First-principles data

We ran HSE on beta-NaFeO2-type MgSiN2 (+2.4% axial strain in the [100] direction) and found that its calculated energy gap is 5.38 eV. When unstrained MgSiN2 (Pna21) is measured, the band gap is 5.6 eV (X-ray emission and absorption).
We ran HISS+SOC on TiNi5Al4 (P4/mmm) (on the lattice of ScNi5Al4) and found that its calculated energy gap is 0.00 eV.
We ran HSE on AlBAsSb (Pmm2, orthorhombic) (biaxially strained by -0.5% in the (001) plane) and found that its calculated energy gap is 0.00 eV.
We ran HSE on CrSn2 (I4/mmm, tetragonal) and found that its calculated energy gap is 0.50 eV.
When monoclinic CoAs2 is calculated with HSEsol, the calculated energy gap is 0.26 eV. In the lab, it shows a band gap of 0.35 eV (thermal gap, approximate).
When PbO (Pmn21, orthorhombic) (with the lattice vectors of SnO) is calculated with DD-r2SCANH, the calculated energy gap is 2.82 eV. When unstrained PbO (phase not stated) is measured, the band gap is 2.8 eV.
When Ba2Nb2O7 (C2/m, monoclinic) is calculated with r2SCANh, the calculated energy gap is 5.58 eV.
When Ga2AlP3 (I-4m2, tetragonal) (biaxially strained by +0.75% in the (001) plane) is calculated with WC, the calculated energy gap is 1.45 eV.
When Rb2O (R-3m, rhombohedral) is calculated with r²SCAN, the calculated energy gap is 0.50 eV.
When Ni3Ag (Pm-3m) (on the lattice of Ni3In) is calculated with GGA-PBEsol, the calculated energy gap is 0.00 eV.
We ran M06-SX on Mg5ZnO6 (R32) (+0.5% biaxial strain in the (0001) plane) and found that its calculated energy gap is 4.71 eV.
We ran HSE06+D3 on TeF6 (Im-3m, cubic) (P = 8 GPa) and found that its calculated energy gap is 7.45 eV.
We ran r²SCAN on ZnBiS2Cl (C2/m) and found that its calculated energy gap is 2.48 eV.
We ran HSE on MoN (P63/mmc, hexagonal) (+0.5% axial strain in the [0001] direction) and found that its calculated energy gap is 0.00 eV. In experiments on unstrained MoN (hexagonal, ordered, P63mc), the band gap is 0 eV (a metal, no gap).
We ran r²SCAN on SnPbZn2SeTe3 (Pm) (on the lattice of SnPbCd2SeTe3) and found that its calculated energy gap is 0.62 eV.
We ran HSE on MgCd3Zr4Zn4 (I4mm) and found that its calculated energy gap is 0.00 eV.
We ran HSE06+D3 on IBr3 (P-1) (at 3 GPa) and found that its calculated energy gap is 1.85 eV.
When Sc2SnSe (R-3m, rhombohedral) is calculated with HSE, the calculated energy gap is 0.00 eV.
We ran HISS+SOC on ScPt2Sn (P4/mmm, tetragonal) and found that its calculated energy gap is 0.00 eV.
We ran DD-RSH-CAM on ordered CsAcSe0.5S1.5 (Pm, monoclinic) (uniaxially strained by +1.6% along [100], zero transverse strain) and found that its calculated energy gap is 4.27 eV.
When ordered Na0.5K0.5F (R-3m, rhombohedral) is calculated with r²SCAN, the calculated energy gap is 7.02 eV.
We ran HSE on BaGeO3 (P212121) and found that its calculated energy gap is 5.49 eV.
When ordered Cs0.5Na0.5MgAs0.75P0.25 (I4mm, tetragonal) (P = 4 GPa) is calculated with HSE, the calculated energy gap is 1.66 eV.
We ran r²SCAN on BaAgSnSb (Cmcm) (on the lattice of BaCuSnSb) and found that its calculated energy gap is 0.00 eV.
We ran LDA on InGeSb (P3m1, trigonal) and found that its calculated energy gap is 0.00 eV.
When AgCuHgSnS4 (I-4, tetragonal) (biaxially strained by +1% in the (100) plane) is calculated with HSE, the calculated energy gap is 0.80 eV.
When TiAu5 (Cmmm, orthorhombic) (P = 10 GPa) is calculated with BLYP, the calculated energy gap is 0.00 eV.
When monoclinic BaBiO3 (C2/m) (+2% biaxial strain in the (001) plane) is calculated with HSE, the calculated energy gap is 0.65 eV.
When MgCd2S3 (P-3m1, trigonal) is calculated with N12-SX, the calculated energy gap is 1.85 eV.
We ran HISS+SOC on ordered Sn1.5Si1.5N4 (R-3m, rhombohedral) and found that its calculated energy gap is 3.83 eV.
When Sr2TlInCl2Br4 (Pm, monoclinic) is calculated with r²SCAN, the calculated energy gap is 3.23 eV.
We ran HSE on Ba2LaTaO6 (R-3) (-1% biaxial strain in the (0001) plane) and found that its calculated energy gap is 4.93 eV.